1. Cs3Cr2I9 (space group P63/mmc): r²SCAN+U+rVV10 electron DOS effective mass 2.3 m_0, effective density of states for electrons at T = 300 K 8.7e+19 per cm³, E(next same-spin CB) − E(lowest CB) 0.00 eV, hole effective mass m_p* 1.8 m_0, m_dh* 1.6 m_0, effective DOS N_v (T = 300 K) 5.2e+19 per cm³
2. Sc6Ge2SeS3 (space group C2/m): r²SCAN average Bader volume per Sc atom 11.1 Å^3, average Bader volume per Ge atom 29.2 Å^3, average Bader volume per Se atom 28.4 Å^3, average Bader volume per S atom 26.1 Å^3
3. Ag2MnSnSe4 (space group Pmn21): r²SCAN+rVV10 formation energy -0.42 eV per atom
4. WFeRu2 (space group P4/mmm): r²SCAN Re(ε) at 633 nm 1.6, imaginary dielectric function ε_2(633 nm) 44
5. Lu2SeS2 (space group Immm): r²SCAN+rVV10 hull distance 4 meV/atom, cohesive energy E_c 5.86 eV per atom, ρ 6.50 g/cm3
6. Cs2OsCl6 (space group I4/mmm): r²SCAN+rVV10 per-atom electron population of the occupied Cs(5p) states 6.0, cesium 5p band centre (filled states only, valence band top at zero) -7.44 eV, per-atom electron population of the occupied Os(5d) states 6.0, osmium 5d band centre (filled states only, valence band top at zero) -3.56 eV, per-atom electron population of the occupied Cl(3p) states 5.5, chlorine 3p band centre (filled states only, valence band top at zero) -3.25 eV
7. Tl2Pa2Se5 (space group Cmce): r²SCAN+rVV10 hole effective mass along the c axis 8.8 m_0, m_h* (∥ b) 19 m_0, hole mass along the a-axis 40 m_0
8. Ta2MnFe3 (space group R-3m): r²SCAN imaginary part of the dielectric constant due to interband transitions at 3 eV 17, imaginary part of the dielectric constant due to interband transitions at 5 eV 10